DFT results

PET-OMat-S (machine-learned potential) gives the (001) NiAl5 surface in P2/m, #10 (12.9-Å-thick slab) (remark: doubtful: the cells may differ in a second way, such as a distortion that only some of them made, so their differences needn't come from the stated change) a surface energy of 0.69 J/m².
MEAM (force field) predicts that the (110) surface of Ni2MnFe in P4/mmm (3.7 Å film) has a surface energy of 1.92 J/m².
PET-OMAD-S (machine-learned potential) predicts that the (110) fcc Cu surface (5.0-Å-thick slab) has a surface energy of 1.96 J/m². In experiments on Cu (Fm-3m), the mean surface energy is 1.65 J/m² (solid-vapor).
r²SCAN+rVV10 predicts that the (0001) HfNi3 surface in R-3m, #166 (6.3-Å-thick slab) has a surface energy of 2.70 J/m².
LDA predicts that the (110) ordered PbS0.4Se0.6 surface in C2/m, #12 (16.4-Å-thick slab) (remark: doubtful: it includes the strain energy of another functional's geometry) has a surface energy of 0.58 J/m².
r2SCAN gives the (001) pyrite-type PdSe2 surface (12.7-Å-thick slab) a surface energy of 0.27 J/m².
PBE gives the (111) 3C-Ag surface (12.0-Å-thick slab) a surface energy of 0.76 J/m². Experimentally, Ag (Fm-3m) has a mean surface energy of 1.14 J/m².
rSCAN gives the (111) Au surface in Fm-3m, #225 (11.7-Å-thick slab) (remark: doubtful: it includes the strain energy of another functional's geometry) a surface energy of 0.77 J/m². When Au (Fm-3m) is measured, the mean surface energy is 1.4 J/m² (solid-vapor).
PBEsol predicts that the (0001) surface of hexagonal Rb3Sb in P63/mmc (11.1 Å film) has a surface energy of 0.17 J/m².
LDA gives the (11-20) surface of CuInPI in R3m (18.6 Å film) a surface energy of 0.53 J/m².
LDA predicts that the (11-20) TiWN surface in P3m1, #156 (6.0-Å-thick slab) (remark: doubtful: it includes the strain energy of another functional's geometry) has a surface energy of 3.27 J/m².
RPBE gives the (100) D022 TaAl3 surface in I4/mmm, #139 (11.5-Å-thick slab) (remark: doubtful: it includes the strain energy of another functional's geometry) a surface energy of 1.94 J/m².
PBE gives the (010) surface of CoAgSn2 in Pmn21 (20.7 Å film) a surface energy of 0.55 J/m².
PBE predicts that the (100) ordered CrP0.5As0.5 surface in Pmn21, #31 (6.2-Å-thick slab) (remark: doubtful: it includes the strain energy of another functional's geometry) has a surface energy of 1.83 J/m².
PBEsol predicts that the (001) CdSe2O5 surface in C2/c, #15 (5.2-Å-thick slab) has a surface energy of 0.21 J/m².
EAM (force field) gives the (111) surface of L12 Fe3Pt in Pm-3m (8.5 Å film) a surface energy of 2.09 J/m².
PBEsol predicts that the (10-10) hexagonal close-packed Al surface (12.3-Å-thick slab) has a surface energy of 0.98 J/m². In experiments on Al (Fm-3m), the mean surface energy is 1.08 J/m² (at the melting point).
rSCAN predicts that the (111) surface of K2Te in Fm-3m (9.5 Å film) (remark: doubtful: it includes the strain energy of another functional's geometry) has a surface energy of 0.16 J/m².
r2SCAN gives the (001) MnP-type NiGe surface (8.6-Å-thick slab) a surface energy of 1.57 J/m².
r2SCAN gives the (001) C54 TiSi2 surface (8.5-Å-thick slab) a surface energy of 2.03 J/m².
LDA predicts that the (100) Li3Mo2AlO6 surface in C2/m, #12 (13.5-Å-thick slab) has a surface energy of 2.65 J/m².
PBEsol gives the (100) TiWTe8 surface in P422, #89 (12.9-Å-thick slab) a surface energy of 0.23 J/m².
r²SCAN+rVV10 gives the (010) C54 TiGe2 surface (10.7-Å-thick slab) (remark: doubtful: it includes the strain energy of another functional's geometry) a surface energy of 1.59 J/m².
SCAN gives the (100) surface of B3NP2 in Imm2 (9.0 Å film) (remark: doubtful: it includes the strain energy of another functional's geometry) a surface energy of 1.19 J/m².